Calculated properties

Crystal, Symmetry, observed, Method, Remark, Result
LiNiSn, F4̄3m, -, DFT-r2SCAN, -, V/N 17 Å³ per atom
NaO₆OsU, Pc, -, r2SCAN+U, -, V/N 13 Å³ per atom
calcium pyroborate, P1̄, -, DFT-r2SCAN, -, B0 91 GPa
NiTe₆Zr₃, P1̄, -, DFT-r2SCAN, -, density ρ 5.96 g/cc; atomisation energy per atom 4.50 eV atom⁻¹; density of states at the Fermi level 0.071 per eV per atom
F₂Pr₄S₅, C2/m, -, DFT-r2SCAN, 4f moments left out, total magnetic moment per atom 0.0 μB/atom
CsInO₂, R3̄m, -, r2SCAN+rVV10, -, V/N 17 Å³ per atom
manganese dioxide, Pnma, "MnO2 (pyrolusite (beta, rutile type), P42/mnm): density 5 g/cm³ (approximate value)", r2SCAN+U, -, density ρ 5.09 g/cc; signed distance to the hull of all other phases (positive above) -69 meV/atom
KAgFe2Te4, P2, -, DFT-r2SCAN, -, ΔEf -0.3 eV atom⁻¹
NbS₆Th₂V, P2₁/c, -, DFT-r2SCAN, -, shear modulus μ 42.3 GPa; modulus of elasticity in tension 110 GPa
Li2Ni3H4, I4/mmm, -, DFT-r2SCAN, -, V/N 7 Å³ per atom
As₂BaLiY, I4̄m2, -, HSEsol, -, V/N 27 Å³ per atom
O₆Sn₂Th, P3̄1m, -, r2SCANh, -, total magnetic moment per atom 0.0 μB/atom
Cs₂HgPo₄Sn, I4̄2m, -, r2SCAN+rVV10, -, density ρ 7.20 g/cc; signed distance to the hull of all other phases (positive above) -6 meV/atom; atomisation energy per atom 2.52 eV atom⁻¹
AlHRaSi, P6₃mc, -, r2SCANh, -, ΔEf -0.4 eV atom⁻¹
Cl₂NTi₂, P3̄m1, -, rev-vdW-DF2, -, total magnetic moment per atom 0.0 μB/atom
Cl₆Co₂Ni, P3̄m1, -, r2SCAN+U, -, density ρ 3.29 g/cc; signed distance to the hull of all other phases (positive above) 2 meV/atom